Simulation summary

When the (001) face of NaCl-type cadmium sulfide (8.1 Å slab) is calculated with LDA, the specific surface energy is 0.50 J m-2.
When the (001) surface of KO4Br (I41/a) (6.5 Å film) is calculated with SevenNet-l3i5 (machine-learned potential), the specific surface energy is 0.12 J m-2.
When the (0001) face of silver copper oxide AgCu₃O₂ (R-3m) (6.2 Å slab) is calculated with PW91+U (remark: doubtful: it includes the strain energy of another functional's geometry), the specific surface energy is 0.28 J m-2.
When the (010) face of beta-gallium(III) selenide (Cc) (6.0 Å slab) is calculated with LDA (remark: doubtful: it includes the strain energy of another functional's geometry), the specific surface energy is 0.47 J m-2.
We ran r2SCAN on the (010) surface of PtNiGe2 (Pmn21) (16.7 Å film) and found that its specific surface energy is 1.71 J m-2.
When the (001) face of palladium (Fm-3m) (9.8 Å slab) is calculated with revPBE (remark: doubtful: it includes the strain energy of another functional's geometry), the specific surface energy is 1.36 J m-2. Measurements on Pd (fcc, Fm-3m) find a mean surface energy of 2.1 J/m².
When the (100) face of D022 vanadium trialuminide (3.8 Å slab) is calculated with PBEsol (remark: doubtful: it includes the strain energy of another functional's geometry), the specific surface energy is 2.06 J m-2.
When the (10-10) surface of wurtzite AlN (P63mc) (8.1 Å film) is calculated with r2SCAN+D3(BJ) (remark: doubtful: it includes the strain energy of another functional's geometry), the specific surface energy is 2.62 J m-2.